Sn5GeC4 (Imm2)
functional: PET-MAD-S 1.6 (machine-learned potential)
cell volume per atom: 17.9 Å³ per atom

tetragonal HfSi3C4 (P-4m2, No. 115)
functional: GFN1-xTB (tight binding)
cell volume per atom: 12.5 Å³ per atom